Calculated properties

Compound; Case; Theory; Remark; Activation energy relative to the separately adsorbed reactants [eV]
reaction Rh(EtCp)* + H* → Rh* + EtCpH* on Rh(100); EtCpH: 1-ethylcyclopentadiene; rev-vdW-DF2; "this method missed its lab check; the path may rise further; only an estimate, as no saddle converged"; 1.93